Simulation summary

formula, space group, case, method, remark, result
Zr, P63/mmc, "Re migration by the vacancy mechanism, on Zr's site, paired with a vacancy of Zr", DFT (r2SCAN), not checked against measurements, "barrier to migration parallel to the (001) plane 1.14 eV; E_m (3D), upper bound 1.35 eV; energy of the highest solute–vacancy exchange transition state above the lowest-energy solute–vacancy pair 1.14 eV; solute–vacancy binding enthalpy at 0 K (positive when the pair is bound) 0.36 eV"
GaSb, "F-43m, no. 216", "relaxed [100] tensile loading at a fixed hydrostatic pressure of −2 GPa, stress and strain measured from equilibrium at that pressure", HSE06 on r2SCAN geometries, on a coarse k-mesh that may miss the band edges, band gap at the r2SCAN maximum stress 0.00 eV
TaC, "Fm-3m, no. 225", "La impurity, rich limits from the elemental reference phases or the onset of spontaneous vacancy formation, neglecting secondary compound phases", PBEsol on r2SCAN geometries, the same calculation in r2SCAN missed its lab check, "equilibrium activation energy Q for diffusion via Ta vacancies in the Ta-rich limit, measured from its lowest-energy site 8.43 eV; activation energy for Ta-vacancy-mediated diffusion at equilibrium under C-rich conditions, referenced to the most stable site 8.00 eV"
decomposition of surface-bound HCOOH to surface-bound COOH and H on Rh(111) with 3.0 coadsorbed CH2CHCH2 per nm², -, supercell area of 1.01 nm², harmonic transition-state theory on optB88-vdW//rev-vdW-DF2, the same calculation in rev-vdW-DF2 missed its lab check on clean surfaces' barriers, base-10 logarithm of the forward reaction rate constant in s⁻¹ at 200 °C 8.9; base-10 logarithm of the forward reaction rate constant in s⁻¹ at 300 °C 9.6; base-10 logarithm of the forward reaction rate constant in s⁻¹ at 400 °C 10.0
"rupture of the Ga–O linkage in [Ga(OH)3-OSi(OH)3]⁻, a cluster model of gallium silicate, on reaction with OH⁻ under aqueous conditions", -, "hydrolysis reaction, 3 additional explicit waters, etchant concentration 1 mol/L", ωB97M-V/SMD//B3LYP-D4, "this method missed its lab check; continuum solvation is poor at so high a charge; includes the metal's uptake of water; the metal may hold too few waters; forms with a further bridge, which can be much lower, were left out", ZPE-uncorrected electronic energy of the Ga–O scission saddle point relative to the separated-reactant limit -54.6 kJ mol⁻¹
a 3-atom Re cluster on bare C54-TiSi2(001), -, "lowest form found, unreacted with the surface", RPBE, "the same calculation in r2SCAN+rVV10 missed its lab check; rests on an intact structure that is metastable against reacting with the surface; the flat form may be barely stable, or a saddle; the thin slab distorts; the surface is metastable, as it has a lower form", per-atom dissociation energy of the supported cluster into isolated adatoms 0.44 eV; energy cost of splitting off one atom as an isolated adatom 0.67 eV; energy per atom relative to the bulk metal 1.61 eV; energy released per atom on forming the adsorbed cluster from free gas-phase atoms (positive if exothermic) 5.44 eV
amorphous In-Zn-O with In:Zn = 1:3, -, "O atom (bonded to 3 In and 2 Zn; to 3 In and 1 Zn without the defect; 3.08 Å from the defect) at interstitial H (charge -1; as a hydroxyl; nearest metals In at 2.6 Å, Zn at 2.7 Å, In at 2.7 Å, Zn at 2.9 Å and Zn at 2.9 Å)", DFT (r2SCAN), "not checked against measurements; a learned potential made the glass; it may ionize in a larger cell; metals trap two of the electrons, and in HSE06 such forms are almost never as stable as charge +1; includes a lasting rearrangement of the glass; without the cell's charged background, about 0.2 eV higher per unit of positive charge; with the core hole its sign may differ", O 1s XPS binding energy shift (initial-state approximation) referenced to the mean of all O sites in the defect-free film -0.38 eV; defect-induced initial-state shift in the O 1s binding energy of the same atom -0.02 eV
"CoCp2 adsorbed on fluorinated rutile TiO2(110), with 5.2 terminal F and 5.2 bridging F per nm²", -, "not dissociated, surface concentration 0.87E14 cm-2", r2SCAN+rVV10, "a self-trapped state could be lower; the gap nearly closes, so it's sensitive to the cell and method; the surface is metastable, as it has a lower form", nearest nonbonded approach of adsorbate H to surface Ti 3.29 Å; largest change in Co-C bond length on adsorption -0.097 Å; largest change in C-C bond length on adsorption 0.022 Å